Calculated properties

Within DFT-PBEsol, a neutral V vacancy (next to 1 Ti and 7 V) in TiV7 (R-3m) (32-atom cell, Ti-rich) is found to have a ΔEf of 2.09 eV.
A neutral vacant Au site (Va_Au) in HfAuAl (P-6m2) (36-site supercell, all Δμ = 0 relative to the elemental phases) was studied in hybrid DFT (HSE06) (remark: doubtful: it includes the strain energy of another functional's geometry), where its ΔEf equals 2.70 eV.
Within OFR2, a neutral vacant Y site (Va_Y) in YCoAl₅ (P4/mmm) (28-site supercell, all Δμ = 0 relative to the elemental phases) (remark: doubtful: it includes the strain energy of another functional's geometry) is found to have a ΔEf of 2.97 eV.
A neutral vacant Si site (Va_Si) in Zr₂WSi₂ (P4/mbm) (30-site supercell, all Δμ = 0 relative to the elemental phases) was studied in hybrid DFT (HSE06) (remark: doubtful: it includes the strain energy of another functional's geometry), where its ΔEf equals 3.94 eV.
Within DFT (r2SCAN), a neutral vacant Si site (Va_Si) in CaCo₂SiP (I4mm) (25-site supercell, all Δμ = 0 relative to the elemental phases) is found to have a ΔEf of 2.84 eV.
Within hybrid DFT (HSE06), a neutral Pt vacancy in SrScPt2In (I-4m2) (25-atom cell, from the pure elements) (remark: doubtful: it includes the strain energy of another functional's geometry) is found to have a ΔEf of 2.70 eV.
Within DFT-PBEsol, a neutral vacant Ta site (Va_Ta) in TaWCr₂ (P4/mmm) (32-site supercell, all Δμ = 0 relative to the elemental phases) is found to have a ΔEf of 4.95 eV.
Within hybrid DFT (HSE06), a neutral vacant F site (Va_F) (site 2 of 2) in KBaVF₆ (P3m1) (27-site supercell, all Δμ = 0 relative to the elemental phases) (remark: doubtful: it includes the strain energy of another functional's geometry) is found to have a ΔEf of 5.62 eV.
A neutral vacant Zn site (Va_Zn) (site 2 of 3) in Au₄Zn₃In (P4/mmm) (32-site supercell, all Δμ = 0 relative to the elemental phases) was studied in DFT-PBEsol, where its ΔEf equals 0.54 eV.
Within DFT (r2SCAN), a neutral H interstitial defect (Hᵢ) in Ba₆GaSb₂ (P31m) (27-site supercell, all Δμ = 0 relative to the elemental phases) is found to have a ΔEf of -1.00 eV.
A neutral H interstitial defect (Hᵢ) in MgAgF₄ (P2₁/c) (24-site supercell, all Δμ = 0 relative to the elemental phases) was studied in MACE-MPA-0 (machine-learned potential), where its ΔEf equals -1.66 eV.
A neutral Au-on-Cu antisite defect (Au_Cu) (site 2 of 7) in AuCu₁₄Al (Amm2) (48-site supercell, all Δμ = 0 relative to the elemental phases) was studied in DFT (r2SCAN), where its ΔEf equals 0.01 eV.
A neutral Mo vacancy (next to 4 Mo and 4 Ta) in Ta5Mo3 (Pmm2) (32-atom cell, Mo-rich) was studied in SevenNet-l3i5 (machine-learned potential), where its ΔEf equals 2.73 eV.
Within DFT-PBEsol, a neutral C-on-Ga antisite defect (C_Ga) in Ti₆Ga₂C (P-62m) (27-site supercell, all Δμ = 0 relative to the elemental phases) is found to have a ΔEf of 1.30 eV.
A neutral vacant O site (Va_O) (site 4 of 4) in body-centered tetragonal NbO₂ (I4₁/a) (48-atom simulation cell, O-rich chemical potentials) was studied in DFT (r2SCAN), where its ΔEf equals 6.13 eV.
A neutral vacant Zr site (Va_Zr) in Zr₂AgAl₂ (P4/mbm) (40-site supercell, all Δμ = 0 relative to the elemental phases) was studied in DFT-PBEsol, where its ΔEf equals 3.11 eV.